Calculated properties

AuMoTi₂(1 1 0) slab [P4/mmm], 6.8 Å film by r²SCAN => surface formation energy 2.06 J/m2
Ta3W2Mo2 [P-1], (010) surface, 11.9 Å film by PBEsol (remark: doubtful: a label or description may not fit the structure that was computed) => surface formation energy 3.54 J/m2
NiCoIr₂(1 0 0) slab [I4̄m2], 7.2 Å film by HSEsol (remark: doubtful: it includes the strain energy of another functional's geometry) => surface formation energy 1.45 J/m2
V2MoMn [F-43m], (110) surface, 10.4 Å film by PBEsol => surface formation energy 3.17 J/m2